Simulation summary

orthorhombic Ag2AsSe3 (Imm2, no. 44), (010) face, 18.0 Å film; rVV10; density of states within about 0.2 eV of the Fermi energy 0.439 states/eV per atom
Co2WSi2 (I4/mmm); r2SCAN-L; density of states within about 0.2 eV of the Fermi energy 0.725 states/eV per atom
tetragonal BaMgAu (P4/nmm, no. 129), (101) face, 7.9 Å film; WC; density of states within about 0.2 eV of the Fermi energy 0.697 states/eV per atom
cubic RhNiCuZn (F-43m, no. 216); r2SCAN meta-GGA; density of states within about 0.2 eV of the Fermi energy 1.178 states/eV per atom; average Fermi velocity 2.457 10⁵ m/s
CaCuBi, thin (110)-oriented layer, about 9 Å thick, with Ba for the outermost Ca; DFT (PBEsol); density of states within about 0.2 eV of the Fermi energy 0.217 states/eV per atom
orthorhombic Pd8InSn2 (Immm, no. 71), (001) face, 6.1 Å film; DFT (PBEsol); density of states within about 0.2 eV of the Fermi energy 0.732 states/eV per atom
orthorhombic CaMgCu (Pbcm, no. 57), (100) face, 17.1 Å film; HSEsol; density of states within about 0.2 eV of the Fermi energy 0.490 states/eV per atom
FeSi2 (P4/mmm), (110) surface, 5.7 Å film; HISS; density of states within about 0.2 eV of the Fermi energy 0.450 states/eV per atom
orthorhombic PtAl3 (Pnma, no. 62), (100) face, 6.8 Å film; HSE06 hybrid DFT; density of states within about 0.2 eV of the Fermi energy 0.111 states/eV per atom
tetragonal Ir8Pd (I4/mmm, no. 139), (100) face, 8.1 Å film; MS1; density of states within about 0.2 eV of the Fermi energy 1.202 states/eV per atom
tetragonal PtAg8 (I4/mmm, no. 139), (001) face, 4.0 Å film; r2SCAN meta-GGA (remark: doubtful); density of states within about 0.2 eV of the Fermi energy 0.275 states/eV per atom
tetragonal Nb3W4Mo (P4mm, no. 99), (110) face, 4.5 Å film; r2SCAN+D3(BJ)-ATM+SOC; density of states within about 0.2 eV of the Fermi energy 1.196 states/eV per atom
monoclinic ordered Hf0.5Zr0.5VSe4 (C2/m, no. 12), ultrathin sheet, 1 layer; r2SCAN meta-GGA; density of states within about 0.2 eV of the Fermi energy 0.279 states/eV per atom; DOS spin polarization near EF 62.55 %; maximum spin magnetic moment on a single atom 1.439 Bohr magnetons
monoclinic CaY3Bi4 (P2/c, no. 13), (110) face, 11.2 Å film; vdW-DF3-opt2 (remark: doubtful); density of states within about 0.2 eV of the Fermi energy 0.677 states/eV per atom
rhombohedral Co3Cu2 (R-3m, no. 166), (10-11) face, 8.5 Å film; optB88-vdW; density of states within about 0.2 eV of the Fermi energy 0.922 states/eV per atom; DOS spin polarization near EF -65.40 %; maximum spin magnetic moment on a single atom 1.838 Bohr magnetons
In2AlF6 (C2/m); r2SCAN+D4; density of states within about 0.2 eV of the Fermi energy 0.051 states/eV per atom
tetragonal CaPtCuGa2 (P4/nmm, no. 129), (100) face, 6.4 Å film; r2SCAN+SOC (remark: doubtful); density of states within about 0.2 eV of the Fermi energy 0.368 states/eV per atom
tetragonal RhPt3 (I4/mmm, no. 139); HSE06 hybrid DFT; density of states within about 0.2 eV of the Fermi energy 1.323 states/eV per atom; average Fermi velocity 4.020 10⁵ m/s
orthorhombic BaZn2Al5 (Immm, no. 71), (010) face, 11.0 Å film; HSE06 hybrid DFT (remark: doubtful); density of states within about 0.2 eV of the Fermi energy 0.306 states/eV per atom
SrMg2AuGa (I4mm); TM; density of states within about 0.2 eV of the Fermi energy 0.642 states/eV per atom
trigonal Mn3Rh2Pt (P-3m1, no. 164), (10-10) face, 7.4 Å film; vdW-DF2; density of states within about 0.2 eV of the Fermi energy 0.987 states/eV per atom; DOS spin polarization near EF 33.79 %; maximum spin magnetic moment on a single atom 4.193 Bohr magnetons
trigonal Co3AgCu2 (P3m1, no. 156), (11-20) face, 3.8 Å film; HSE06 hybrid DFT; density of states within about 0.2 eV of the Fermi energy 0.249 states/eV per atom
MoNi2Si3 (R3m), (11-20) surface, 7.5 Å film; mTASK; density of states within about 0.2 eV of the Fermi energy 0.539 states/eV per atom
monoclinic IrPtGe2 (P21/m, no. 11), (010) face, 5.5 Å film; HISS (remark: doubtful); density of states within about 0.2 eV of the Fermi energy 0.359 states/eV per atom